{"compound": "SiCl3N(CH3)2(ads) → N(CH3)2(ads) + SiCl3(ads) on Mo/Si-terminated t-MoSi2(110)", "method": "r2SCAN+rVV10//rev-vdW-DF2", "remark": "the same calculation in rev-vdW-DF2 missed its lab check; only an estimate, as no saddle converged", "forward activation barrier from the adsorbed reactant [eV]": 0.92, "transition-state energy referenced to the vapour-phase reactant [eV]": -0.61}
{"compound": "ordered Ga0.5Al0.5Sb", "space_group": "P-4m2, tetragonal", "system": "substitutional Zr on the Ga site (Zr_Ga), an ordered alloy", "method": "r2SCAN+rVV10", "r_min(Zr–Sb), charge state q = +1 [Å]": 2.81, "displacement of Zr from the lattice site in charge state +1 [Å]": 0.09, "r_min(Zr–Sb), charge state q = 0 [Å]": 2.82, "displacement of Zr from the lattice site in charge state 0 [Å]": 0.03}
{"compound": "TiF2_ads + H_ads → TiF_ads + HF_ads on mixed Si/Ti-terminated C54-TiSi2(131) (a < b < c)", "method": "RPBE//rev-vdW-DF2", "transition-state energy relative to the separately adsorbed reactants [eV]": 2.54}
{"compound": "diamond-cubic Ge", "system": "As-vacancy complex (As_Ge–v_Ge), at the measured lattice, charge -2, spin 1/2, about Cs symmetry, nucleus: Ge with 4 Ge at 2.46 to 2.53 Å, 2.53 Å from the atom with the most spin, mean of 2 alike", "method": "DD-PBE0 on HSE06 geometries", "remark": "probably depends on the cell's size; sensitive to the k-mesh", "atomic spin population (Voronoi partitioning) [electrons]": 0.058}
{"compound": "(0001)-oriented β-Si3N4 covered by NH2 and NH species at respective areal densities of 6.0 and 6.0 per nm²", "system": "etch step (*N)2(*NH)HfF + HCl(g) → (*N)2HfClF···*NH2 (HCl adding across the Hf-N back bond (to *NH); Hf in place of the reacting Si atom; the site also has a dative bond to *NH), 1.50 nm² cell", "method": "rev-vdW-DF2//r2SCAN+rVV10", "remark": "not checked against measurements", "ΔE_rxn from isolated reactants to product [eV]": -1.31}
{"compound": "amorphous gallium zinc oxide with an atomic Ga:Zn ratio of 1:5", "system": "O atom (neighbours Zn at 1.98 Å (which has 4 O), Zn at 2.02 Å (4 O), Zn at 2.10 Å (3 O), Zn at 2.16 Å (4 O), Zn at 2.30 Å (4 O); 2.86 Å from the defect) at an O vacancy (charge 0; the missing O was bonded to 4 Zn; nearest metals Zn at 1.5 Å, Zn at 1.5 Å, Zn at 1.9 Å, Zn at 2.4 Å and Zn at 3.4 Å)", "method": "r2SCAN with a full core hole", "remark": "such values missed their lab check; a learned potential made the glass", "shift in the O K-edge absorption threshold with respect to the same atom without the defect [eV]": -0.59, "shift in the center of gravity of the O K-edge absorption relative to the same atom without the defect [eV]": -0.04}
{"compound": "unbroken Al-Sn bond near the interface between amorphous Al2O3 and SnO(001)", "system": "0.7 Å into the SnO from interface 1, total charge 0, reaction: Al-Sn + NH3 → Al-NH2 + H-Sn", "method": "RPBE", "remark": "one path at one site in one model; may include a change elsewhere in the stack; not checked against measurements", "E_IS − E(site⁰) − E(NH3, gas) [eV]": 0.40, "saddle-point energy relative to the neutral site and NH3 at infinite separation [eV]": 3.66, "final-state energy, E_FS, with the bare neutral site and NH3 in the gas phase as the energy zero [eV]": 2.08}
{"compound": "α-quartz SiO2(10-10) with 7.6 vicinal silanols per nm²", "system": "reaction O-H* + Si2Cl6 → O-Si(SiCl3)Cl2* + HCl (first ligand exchange; SiCl3 = trichlorosilyl), 1.31 nm² cell", "method": "transition-state theory on HSE06-D3(BJ)//r2SCAN+rVV10", "remark": "r2SCAN+rVV10 missed its lab check on barriers", "log10(k/s⁻¹) from the adsorbed state at 300 °C": 6.1, "log10(k/s⁻¹) from the adsorbed state at 400 °C": 6.9}